Computed values

As1 Nb1 Se8 Tl6 in #215, -3% biaxial strain in the (001) plane by PET-OMAD-S (machine-learned potential) → energy relative to the unstrained cell 7.518 meV/atom, mean in-plane stress, positive in tension -1.503 GPa
ordered Mg0.5Zn0.5O in #156, +0.5% biaxial strain in the (0001) plane by PBE+D3 → energy relative to the unstrained cell 0.194 meV/atom, mean in-plane stress, positive in tension 0.951 GPa
alpha-quartz SiO2, -1% biaxial strain in the (0001) plane by WC → energy relative to the unstrained cell 0.690 meV/atom, mean in-plane stress, positive in tension -0.788 GPa
Cs2 Hf1 S3 in #11, -2.25% uniaxial strain along [001] by PBEsol → energy relative to the unstrained cell 2.051 meV/atom, uniaxial stress, positive in tension -0.974 GPa